Calculated properties

rhombohedral Cs2NaPt3IrTe6 in R-3m, temperature: 300, bands: hse06, carriers: holes, doping: 19 by strained cells' levels (r²SCAN, without spin-orbit coupling) → deformation potential E_def of the valence band 1.5 eV
tetragonal AgHg2AlTe4 (silver mercury aluminum telluride) in I-42m, temperature: 600, bands: hse06, carriers: holes, doping: 19 by strained cells' levels (r²SCAN, without spin-orbit coupling) → deformation potential E_def of the valence band 2.4 eV
trigonal antimony telluride in P-3m1, temperature: 300, bands: hse06, carriers: holes, doping: 19 by strained cells' levels (r²SCAN, without spin-orbit coupling) → deformation potential E_def of the valence band 6.2 eV